| formula | case | theory | remark | result |
|---|---|---|---|---|
| non-crystalline SiO₂ with 4.1 surface OH groups per square nanometer | reaction O-H* + Mo(NMe2)4 → O-Mo(NMe2)3* + HNMe2 (Mo(NMe2)4 = tetrakis(dimethylamido)molybdenum) at a full inhibitor layer of bis(dimethylamino)dimethylsilane (bound by SiMe2(NMe2)2 + H* → SiC4H12N* + C2H7N; 2.1 per nm²), lateral cell area: 1.45 nm² | HSE06-D3(BJ)//r²SCAN+rVV10 | not checked against measurements; one patch of a glass that a learned potential made; the slab has a lower form | reaction energy with the products still adsorbed, referenced to the separated reactants -0.05 eV; ΔE_rxn (separated reactants → separated products) 0.26 eV |
| bare Ru(0001) | reaction Ru(acac)3 → Ru(acac)2* + acac* (Ru(acac)3 = tris(acetylacetonato)ruthenium) at a full inhibitor layer of butanethiol (bound by BuSH → C4H9S* + ½ H2; 5.7 per nm²), 1.57 nm² cell, gas at 10 Pa | transition-state theory on rev-vdW-DF2//r²SCAN+rVV10 | not checked against measurements; a surface atom is drawn up, over an unknown barrier; from a constrained structure, not a true saddle; with estimated vibrations | log10 k_fwd (k_fwd in s⁻¹, adsorbed reactant) at 250 °C -57.5 |
| Si(100)-(2×1) with one Si–OH and one Si–H per dimer and all Si–OH sites along the same edge of the row | (cyclopentadienyl)tris(dimethylamido)hafnium adsorbed, lateral cell area: 1.18 nm² | transition-state theory on r²SCAN+rVV10 | not checked against measurements | activation energy of non-dissociative desorption at 250 °C (Arrhenius) 0.89 eV; log10 of the prefactor of molecular desorption in s⁻¹ at 250 °C 20.6; log10 of the rate constant for non-dissociative desorption in s⁻¹ at 150 °C 10.0; log10 of the rate constant for non-dissociative desorption in s⁻¹ at 250 °C 12.0 |
| bare tungsten(110) | tetrakis(dimethylamido)hafnium adsorbed on a full inhibitor layer of CF3C2H4SH (bound by CF3C2H4SH → C3H4SF3* + ½ H2; 6.1 per nm²), lateral cell area: 1.48 nm² | rev-vdW-DF2//r²SCAN+rVV10 | not checked against measurements | molecular adsorption energy, E(surface + molecule) − E(surface) − E(molecule) -0.51 eV |
| disordered RuO₂ adlayer on Ru(0001) with surface OH coverage of 3.8 per nm² (model of native RuOx on Ru) | reaction C6H6N* + H2O → aniline + OH* at a full inhibitor layer of aniline (bound by aniline + OH* → C6H6N* + H2O; 3.8 per nm²), 1.57 nm² surface unit cell, gas-phase pressure of 10 Pa | transition-state theory on r²SCAN+rVV10 | this method missed its lab check on layers' densities and losses; a higher saddle may lie on the way; its electronic state is in doubt; one patch of a glass that a learned potential made | Arrhenius activation energy at 250 °C, relative to the adsorbed state 1.09 eV; log10(A / s⁻¹) for the reaction from the adsorbed state at 250 °C 12.5; log10 k_fwd (k_fwd in s⁻¹, adsorbed reactant) at 250 °C 1.9 |
| bare Co(0001) | MoCl5 adsorbed on a full inhibitor layer of butanethiol (bound by BuSH → C4H9S* + ½ H2; 6.1 per nm²), 1.47 nm² cell, gas at 10 Pa | transition-state theory on r²SCAN+rVV10 | not checked against measurements; the adsorbed precursor is ionized, so this holds only at about one per cell; with estimated vibrations | lg θeq for molecular adsorption at 400 °C, with no reactions considered -4.6 |
| amorphous MoO3 with 4.1 OH per nm² (a model of molybdenum's native oxide) | reaction MoCl5 → MoCl4* + Cl* at a full inhibitor layer of acetic acid (bound by AcOH + OH* → C2H3O2* + H2O; 4.1 per nm²), 1.46 nm² cell | HSE06-D3(BJ)//r²SCAN+rVV10 | not checked against measurements; a product has no bond to the surface, and might desorb; a structure isn't fully relaxed; its electronic state is in doubt; may be too low, as electrons probably enter the slab's coarsely sampled conduction band; one patch of a glass that a learned potential made; the reference layer relaxed to a lower form | reaction energy with the products still adsorbed, referenced to the separated reactants -1.37 eV |
| hydroxylated hexagonal La2O3(0001), with 10.0 OH per nm² | reaction O-H* + Hf(NMe2)4 → O-Hf(NMe2)3* + HNMe2 (Hf(NMe2)4 = tetrakis(dimethylamido)hafnium) at a full inhibitor layer of aniline (bound by aniline + OH* → C6H6N* + H2O; 3.3 per nm²), less one molecule per cell,, 1.20 nm² cell | r²SCAN+rVV10 | not checked against measurements; the slab has a lower form; the surface has many forms, and lower ones may exist | transition-state energy referenced to the reactants at infinite separation 0.15 eV; energy barrier with respect to the adsorbed state 1.08 eV; change in transition-state energy due to the inhibitor (inhibited − uninhibited, most favorable site on each) 1.88 eV; reaction energy with the products still adsorbed, referenced to the separated reactants -0.83 eV; ΔE_rxn (separated reactants → separated products) -0.94 eV |
| non-crystalline HfO₂ with 6.7 surface OH groups per square nanometer | (cyclopentadienyl)tris(dimethylamido)zirconium adsorbed on a full inhibitor layer of (dimethylamino)trimethylsilane (bound by SiMe3(NMe2) + H* → SiC3H9* + C2H7N; 2.5 per nm²), less one molecule per cell,, lateral cell area: 1.19 nm² | transition-state theory on r²SCAN+rVV10 | not checked against measurements; one patch of a glass that a learned potential made; with estimated vibrations | activation energy of non-dissociative desorption at 250 °C (Arrhenius) 1.03 eV; log10 of the prefactor of molecular desorption in s⁻¹ at 250 °C 19.0; log10 of the rate constant for non-dissociative desorption in s⁻¹ at 150 °C 6.7; log10 of the rate constant for non-dissociative desorption in s⁻¹ at 250 °C 9.1; log10 of the rate constant for non-dissociative desorption in s⁻¹ at 350 °C 10.7 |
| bare TiN(100) | reaction C5H7N2* + H2 → IMe + H* at a full inhibitor layer of 1,3-dimethylimidazol-2-ylidene (bound by IMe → C5H7N2* + ½ H2; 3.4 per nm²), 1.78 nm² cell | RPBE//r²SCAN+rVV10 | r2SCAN+rVV10 missed its lab check on layers' densities and losses | reaction energy with the products still adsorbed, referenced to the separated reactants 0.35 eV; ΔE_rxn (separated reactants → separated products) -0.53 eV; by-product desorption energy -0.88 eV |
| non-crystalline InGaZnO₄ with 6.9 surface OH groups per square nanometer | reaction O-H* + Hf(OtBu)4 → O-Hf(OtBu)3* + tBuOH (Hf(OtBu)4 = tetrakis(tert-butoxo)hafnium), lateral cell area: 2.33 nm² | r²SCAN+rVV10 | this method missed its lab check on barriers; one patch of a glass that a learned potential made; the slab has a lower form | transition-state energy referenced to the reactants at infinite separation -2.48 eV |
| bare cubic TaN(100), distorted | reaction MoO2Cl2 → MoO2Cl* + Cl* at a full inhibitor layer of (dimethylamino)trimethylsilane (bound by SiMe3(NMe2) → SiC5H14N* + ½ H2; 1.9 per nm²), 1.54 nm² cell | r²SCAN+rVV10 | not checked against measurements; an unconfirmed saddle; its electronic state is in doubt; the ideal slab's distortion is peculiar to this cell | transition-state energy referenced to the reactants at infinite separation -5.96 eV; change in transition-state energy due to the inhibitor (inhibited − uninhibited, most favorable site on each) -0.04 eV |
| bare copper(100) | reaction [C4H9S]* + HfCl4 → Cl* + [C4H9S]HfCl3 at a full inhibitor layer of butanethiol (bound by BuSH → C4H9S* + ½ H2; 5.9 per nm²), less one molecule per cell,, lateral cell area: 1.01 nm² | optB88-vdW//r²SCAN+rVV10 | not checked against measurements; the reference layer relaxed to a lower form; the top may be a constrained point on the way into the layer | transition-state energy referenced to the reactants at infinite separation 0.29 eV |
| hydroxylated monoclinic ZrO2(-111), with 4.5 bridging OH per nm², carrying the product of Ru(chd)(CO)3 → Ru(chd)(CO)2* + CO | H2 adsorbed, 1.33 nm² cell | transition-state theory on HSE06-D3(BJ)//r²SCAN+rVV10 | not checked against measurements | activation energy of non-dissociative desorption at 250 °C (Arrhenius) 0.05 eV; log10 of the rate constant for non-dissociative desorption in s⁻¹ at 150 °C 12.5; log10 of the rate constant for non-dissociative desorption in s⁻¹ at 250 °C 12.7; log10 of the rate constant for non-dissociative desorption in s⁻¹ at 350 °C 12.7; log10 of the rate constant for non-dissociative desorption in s⁻¹ at 450 °C 12.8 |
| β-Si3N4(0001) with 6.0 Cl and 6.0 NH per nm² | reaction N-H* + RuCp2 → N-Ru(C5H5)* + CpH (RuCp2 = bis(cyclopentadienyl)ruthenium), 1.50 nm² cell | rev-vdW-DF2//r²SCAN+rVV10 | r2SCAN+rVV10 missed its lab check on barriers; a higher saddle may lie on the way | energy barrier with respect to the adsorbed state 4.73 eV; transition-state energy referenced to the reactants at infinite separation 4.33 eV |
| non-crystalline Ta₂O₅ with 4.7 surface OH groups per square nanometer | bis(cyclopentadienyl)dihydridomolybdenum adsorbed, 1.27 nm² surface unit cell, gas-phase pressure of 10 Pa | transition-state theory on optB88-vdW//r²SCAN+rVV10 | not checked against measurements; one patch of a glass that a learned potential made; the slab has a lower form | lg θeq for molecular adsorption at 250 °C, with no reactions considered -0.7 |